DFT results

## ordered Ta0.5Nb0.5P in #44
PBEsol results
remark: doubtful: it includes the strain energy of another functional's geometry
formation energy per atom: -1.06 eV per atom

## ZrW3Te8 in #6
optB88-vdW results
remark: doubtful: it includes the strain energy of another functional's geometry
formation energy per atom: -0.14 eV per atom

## WMoO6 in Cmm2
LAK results
remark: doubtful: it includes the strain energy of another functional's geometry
formation energy per atom: -2.28 eV per atom

## ordered Sc0.6In0.4N in #12
r2SCAN results
remark: doubtful: it includes the strain energy of another functional's geometry
formation energy per atom: -1.24 eV per atom

## NbV5Sn2 in #115
PET-MAD-S 1.6 (machine-learned potential) results
formation energy per atom: -0.10 eV per atom

## In2Ga3AlN6 in P3m1
r2SCAN+D3(BJ) results
remark: doubtful: it includes the strain energy of another functional's geometry
formation energy per atom: -0.57 eV per atom

## ordered Sc0.8In0.2N in #71
SevenNet-l3i5 (machine-learned potential) results
formation energy per atom: -1.49 eV per atom

## Ca2Si2As3Br3 in #8
PBEsol results
formation energy per atom: -0.69 eV per atom

## SrMgScCd in #99
SevenNet-l3i5 (machine-learned potential) results
formation energy per atom: -0.14 eV per atom

## InGaPSb in #8
PET-OMAD-S (machine-learned potential) results
formation energy per atom: -0.12 eV per atom

## berlinite aluminium orthophosphate
PBEsol results
remark: doubtful: it includes the strain energy of another functional's geometry
formation energy per atom: -2.62 eV per atom
measured: formation enthalpy -1734 kJ/mol (berlinite, hexagonal, 298 K)

## GeSb2SeTe3 in #160
r2SCAN+rVV10 results
remark: doubtful: it includes the strain energy of another functional's geometry
formation energy per atom: -0.14 eV per atom

## CsKPdCl4 in #74
r2SCAN results
remark: doubtful: it includes the strain energy of another functional's geometry
formation energy per atom: -1.61 eV per atom

## ordered GeTe0.25S0.75 in #221
PBE results
formation energy per atom: -0.08 eV per atom

## SrInCdSb2 in P3m1
PBEsol results
formation energy per atom: -0.42 eV per atom

## cubic double perovskite barium yttrium niobate
PBE results
formation energy per atom: -3.10 eV per atom

## GeSb2Se2Te2 in #160, 2D slab, 1 layer
vdW-DF-cx results
formation energy per atom: -0.14 eV per atom

## TiMo in #12
PET-OMat-S (machine-learned potential) results
formation energy per atom: -0.08 eV per atom

## Na3BP2 in #14
optB88-vdW results
remark: doubtful: it includes the strain energy of another functional's geometry
formation energy per atom: -0.43 eV per atom

## SnPbSi3Ge5 in #1
PET-OMat-S (machine-learned potential) results
formation energy per atom: 0.10 eV per atom

## NiCuSb2 in P-3m1
LDA results
remark: doubtful: it includes the strain energy of another functional's geometry
formation energy per atom: -0.17 eV per atom

## Ga6NP2As3 in #8
LDA results
formation energy per atom: -0.28 eV per atom

## Sr3In in #225
RPBE results
formation energy per atom: -0.25 eV per atom

## HfMoN2 in P-6m2
LDA results
remark: doubtful: it includes the strain energy of another functional's geometry
formation energy per atom: -1.54 eV per atom